According to the filling of voids (a learned potential's choice of filling), La2 O4 Tc1 [I4/mmm] (element: O) has a number of O atoms inserted per formula unit of 2.